DFT results

1. Y2Pd6B in P4/mmm, no. 123, neutral B vacancy, 36-atom cell: r²SCAN average DOS within approximately ±0.4 eV of the Fermi level 0.244 states/eV per atom
2. Mg2ScZn in F-43m, neutral Zn vacancy, 32-atom cell, from the pure elements: OFR2 (remark: doubtful) formation enthalpy 1.88 eV